First-principles data

[DFT (PBEsol)] Ti₂SiO₆ in C2, -1% uniaxial strain along [001]: lattice constant a = 9.142 Å, lattice constant b = 5.582 Å, lattice constant c = 5.877 Å, density = 2.435 g/cm³, mean distance to the nearest neighbour = 1.712 Å, shortest distance from Ti to its first shell of neighbours = 1.802 Å
[r2SCAN meta-GGA] Ta₂WMoP₄ in Pmm2: lattice constant a = 3.273 Å, lattice constant b = 6.503 Å, lattice constant c = 5.674 Å, density = 10.53 g/cm³, mean distance to the nearest neighbour = 2.478 Å
[r2SCAN+rVV10] Sn₃SiC₂ in P3m1, -1.2% biaxial strain in the (0001) plane: lattice constant a = 3.211 Å, lattice constant c = 12.29 Å, density = 6.178 g/cm³, mean distance to the nearest neighbour = 2.118 Å, shortest distance from C to its first shell of neighbours = 1.483 Å, longest distance from C to its first shell of neighbours = 1.483 Å
[DFT (PBEsol)] BaMnO₃ (barium manganite) in P6₃mc: lattice constant a = 5.640 Å, lattice constant c = 4.862 Å, density = 5.957 g/cm³, mean distance to the nearest neighbour = 2.083 Å, shortest distance from Ba to its first shell of neighbours = 2.832 Å, longest distance from Ba to its first shell of neighbours = 3.548 Å [lab value: a = 5.672 Å (α, BaNiO3 type, X-ray diffraction), density 6.06 g/cm³ (α, BaNiO3 type, pycnometry)]
[DFT (PBE)] Pr2NiSi2 in C2/m: lattice constant a = 11.15 Å, lattice constant b = 4.187 Å, lattice constant c = 10.34 Å, β of the conventional cell = 118.1 °
[DFT (PBEsol)] InGaBi₂ in P4̄m2: lattice constant a = 4.784 Å, lattice constant c = 4.793 Å, density = 9.122 g/cm³, mean distance to the nearest neighbour = 3.063 Å
[DFT-LDA] alpha-cristobalite silica: lattice constant a = 4.945 Å, lattice constant c = 6.871 Å, density = 2.375 g/cm³, mean distance to the nearest neighbour = 1.608 Å [lab value: a = 4.973, c = 6.927 Å (low cristobalite, from used silica brick, X-ray diffraction), density 2.26 g/cm³ (cristobalite, X-ray density, phase in fly ash sintered at 1200 C, X-ray diffraction)]
[DFT (PBEsol)] GeSiO₄ in C222₁, -0.5% biaxial strain in the (010) plane: lattice constant a = 7.030 Å, lattice constant b = 7.080 Å, lattice constant c = 6.972 Å, density = 3.153 g/cm³, mean distance to the nearest neighbour = 1.648 Å, shortest distance from Si to its first shell of neighbours = 1.628 Å